First-principles data

## a Si dangling bond (backed by three O) near the interface of SiO2 on Si(001) (model 3), 3.6 Å into the amorphous SiO2 from interface 2, total charge 0, reaction: Si• + HCl → Si-Cl + H
LC-ωPBE results
remark: one path at one site in one model; the released atom ends up bonded, not free; not checked against measurements
initial-state energy relative to the isolated neutral dangling bond and gas-phase HCl: 0.09 eV
energy of the transition state with respect to the neutral dangling bond plus free HCl: 0.50 eV
reaction energy at infinite separation of reactants and products: -0.38 eV

## SiO2 on Si0.75Ge0.25(110) strained to Si, Si dangling bond (backed by three Si, a centre of the Pb family) near the interface, 0.9 Å into the Si0.75Ge0.25 from interface 1, total charge 0, reaction: Si• + HCl → Si-Cl + H
r²SCAN results
remark: one path at one site in one model; the released atom ends up bonded, not free; not checked against measurements
initial-state energy relative to the isolated neutral dangling bond and gas-phase HCl: 0.85 eV
energy of the transition state with respect to the neutral dangling bond plus free HCl: 1.04 eV
reaction energy at infinite separation of reactants and products: 0.72 eV

## Si_3≡C• defect near the interface of SiO2 on the polar faces of 4H-SiC, 0.8 Å into the 4H-SiC from interface 2, the C face, (000-1), of 4H-SiC against SiO2, total charge 0, reaction: among the atoms of C• + HCl, a step that breaks Cl-H and forms Si-Cl and O-H
HSE results
remark: one path at one site in one model; not checked against measurements
initial-state energy relative to the isolated neutral dangling bond and gas-phase HCl: 0.37 eV
final-state energy relative to the isolated neutral dangling bond and gas-phase HCl: 1.65 eV
reaction energy at infinite separation of reactants and products: 2.86 eV

## As dangling-bond centre with one As, one Ga and one In neighbour near the interface of Al2O3 and As-terminated In0.5Ga0.5As(001), 1.4 Å into the In0.5Ga0.5As from interface 2, the lower As-terminated (001) face of In0.5Ga0.5As against Al2O3, total charge 0, reaction: among the atoms of As• + HCl, a step that breaks As-H and forms As-H
RPBE results
remark: one path at one site in one model; not checked against measurements
initial-state energy relative to the isolated neutral dangling bond and gas-phase HCl: 0.15 eV
final-state energy relative to the isolated neutral dangling bond and gas-phase HCl: 0.01 eV
reaction energy at infinite separation of reactants and products: 2.49 eV

## unsaturated bond on a Ge atom bonded to three O atoms, close to the interface of GeO2 on Ge(001), 3.7 Å into the amorphous GeO2 from interface 2, total charge 0, reaction: Ge• + HCl → Ge-Cl + H
HISS results
remark: one path at one site in one model; the released atom ends up bonded, not free; an end point may not be fully relaxed; the path dips below its start; not checked against measurements
initial-state energy relative to the isolated neutral dangling bond and gas-phase HCl: -0.07 eV